Simulation summary

* wurtzite AlN [P63mc], Li on Al's site next to S on N's site: r2SCAN Eb (Li_Al⁺¹ + S_N⁺¹ ⇌ (Li_Al-S_N)⁺², positive = bound) 1.02 eV, Eb (Li_Al⁰ + S_N⁺¹ ⇌ (Li_Al-S_N)⁺¹, positive = bound) 1.17 eV, Eb (Li_Al⁻¹ + S_N⁺¹ ⇌ (Li_Al-S_N)⁰, positive = bound) 1.45 eV, Eb (Li_Al⁻² + S_N⁺¹ ⇌ (Li_Al-S_N)⁻¹, positive = bound) 1.96 eV
* tetragonal Ba3ZnON2 [P4/mmm], C_O: r²SCAN with HSE06 band edges (remark: further charges may be stable) transition level ε(−1/0) measured from the VBM 0.59 eV, transition level ε(−1/0) measured down from the CBM 0.70 eV
* Si [Fd-3m], Hf migration by the interstitial mechanism, diamond-cubic, charge 0, unpaired electrons: 2: r2SCAN (remark: If the spin changes on the way, to 0 unpaired electrons, the barrier in HSE06 could be as low as 2.17 eV) E_mig for 3D diffusion 2.26 eV
* wurtzite ZnO [P63mc], Li_Zn-Na_Zn associate: PBE0 (remark: Li_Zn probably holds its hole too weakly here; a level of Na_Zn may be missing) Eb (Li_Zn⁻¹ + Na_Zn⁻¹ ⇌ (Li_Zn-Na_Zn)⁻², positive = bound) -0.53 eV
* Sr4PtO6 [R-3c], (11-20) surface, ending in 2 Sr over 2 O: r2SCAN Δz of surface Sr (positive away from the slab center) -0.22 angstrom
* monoclinic Zn2Sn2AsP3 [C2], O_P, site 2b at 0 0.78 0.5, in the growth that favours it most: r²SCAN with HSE06 band edges (remark: further charges may be stable) E_form at the VBM (q = +1) 1.35 eV, E_form at the VBM (q = 0) 2.09 eV, E_form at the VBM (q = -1) 2.78 eV, E_form at the VBM (q = -2) 4.57 eV, E_form at the VBM (q = -3) 6.45 eV
* Pb0.257Ca0.743Te [Fm-3m], random solid solution: r²SCAN+rVV10 mixing enthalpy 12.1 meV per atom, interaction parameter of mixing Ω_mix 0.127 eV per shared site, crystallographic density Dx 5.35 g/cc, (V − V_Vegard)/V_Vegard 0.5 %
* monoclinic YP5 [P21/m], Si_P, site 4f at 0.38 0.59 0.05, in the growth that favours it most: r²SCAN with HSE06 band edges E_form at the VBM (q = +1) 1.57 eV, E_form at the VBM (q = 0) 1.54 eV, E_form at the VBM (q = -1) 1.82 eV
* tetragonal C12H16AgBF4N4O2 (110) surface [P-4], F-terminated, with HF, AgB, F (out of HF) and N beneath, from the bulk band edges: HSE06 electron affinity (EA) 2.03 eV
* anatase TiO2, interstitial arsenic (As_i) diffusion, 5+ charge state: r2SCAN (remark: this method missed its lab check) barrier to long-range migration in 3D 1.75 eV
* trigonal LaCuZnP2 (11-20) surface [P3m1], LaCuZnP2-terminated, with LaCuZnP2 beneath, from the bulk band edges: r2SCAN ionization potential (IP) 3.65 eV
* triclinic Mn3Sb4(N2H4)2(OH)2S8 (010) surface [P-1], Mn-terminated, with HS beneath: r²SCAN+rVV10 surface energy σ 0.55 J m⁻²
* tetragonal Ca2FeNi3Ge4 (101) surface [P-4m2], FeGe-terminated, with NiGe beneath: r2SCAN work function Φ 4.59 eV
* rhombohedral Ca2Hf7O16 [R-3], V_Ca⁰, Ca-rich: r2SCAN change in total magnetic moment 0.0 μ_B
* Ag2BeSnS4 [I-4], Ag vacancy, site 2a at 0 0 0, in the growth that favours it most: r²SCAN with HSE06 band edges E_form at the VBM (q = +1) 1.73 eV, E_form at the VBM (q = 0) 1.34 eV, E_form at the VBM (q = -1) 1.46 eV
* cubic Ti3NbN4 [Pm-3m], V_N⁰, site 3d at 0.5 0 0, N-rich: r2SCAN E_f (unrelaxed) 2.64 eV, change in total magnetic moment 0.0 μ_B
* orthorhombic YSc4O (010) surface [Cmcm], Y-terminated, with Sc beneath: r2SCAN surface energy σ 1.39 J m⁻²
* tetragonal SrAgSF [P4/nmm], V_S: r²SCAN with HSE06 band edges (remark: further charges may be stable; The perfect crystal gains by a distortion that a defect or a carrier set off in another calculation, so it is probably unstable at 0 K, and these numbers are for the undistorted form) transition level ε(+1/+2) measured from the VBM 0.92 eV, transition level ε(+1/+2) measured down from the CBM 1.40 eV, transition level ε(0/+1) measured from the VBM 0.92 eV, transition level ε(0/+1) measured down from the CBM 1.39 eV
* tetragonal LiCuO [I4/mmm], H_i, in the growth that favours it most: r²SCAN with HSE06 band edges formation energy ΔEf with the Fermi level at the center of the bandgap 1.81 eV
* AgZnAlF6 [P-31c], interstitial H: r²SCAN with HSE06 band edges transition level ε(−1/+1) measured from the VBM 2.95 eV, transition level ε(−1/+1) measured down from the CBM 1.69 eV
* tetragonal Hg4BeSe5 [I-4], Hg_i, in the growth that favours it most: r²SCAN+rVV10 with HSE06 band edges (remark: further charges may be stable) E_form at the VBM (q = +2) 0.36 eV, E_form at the VBM (q = +1) 0.97 eV, E_form at the VBM (q = 0) 1.59 eV
* monoclinic InSb3S6 (001) surface [P21/m], S-terminated, with Sb and S beneath, from the bulk band edges: HSE06 ionization potential (IP) 6.04 eV
* monoclinic CsAuCl4 (001) surface [C2/c], terminated by half a layer of Cs, with Cl beneath, from the bulk band edges: r²SCAN+rVV10 ionization potential (IP) 6.37 eV
* tetragonal ordered Hf0.5Zr0.5O2 [P-4m2], vacancy-mediated oxygen self-diffusion, ion charge: -2, path: the easiest: r²SCAN on a learned potential's paths diffusion barrier 0.40 eV